Computed values

| Compound | Case | Functional | Remark | Result |
|---|---|---|---|---|
| a free-standing (101) film of 6 cation layers cut from tetragonal (P42/nmc) HfO2 | indexed on a 3.6 × 3.6 × 5.2 Å cell, bare, doped with 2 Al for Hf and 1 O vacancy per 45 Å² cell, dopants in the middle layers | r2SCAN+rVV10 | not checked against measurements; the doped film is only metastable | average effective coordination number (ECN) of aluminum atoms 4.0; avg. bond length (Al) 1.801 Å; average net Bader charge per Al atom 2.49 e; shortest Al–Al distance 5.39 Å; shortest Al–V_O distance 2.66 Å; avg. bond-vector change (far from dopants) 0.13 Å |
| unsupported 6-cation-layer (100) slab cleaved from ferroelectric o-ZrO₂ (Pca21) | polar axis c, 1×2 cell, bare, doped with 1 Al for Zr and 1 interstitial H per 51 Å² cell, dopants in the second cation layer | r2SCAN+rVV10 | not checked against measurements; the doped film is only metastable | average effective coordination number (ECN) of aluminum atoms 4.6; avg. bond length (Al) 1.852 Å; average net Bader charge per Al atom 2.50 e; closest Al···H contact distance 2.45 Å; avg. bond-vector change (far from dopants) 0.02 Å |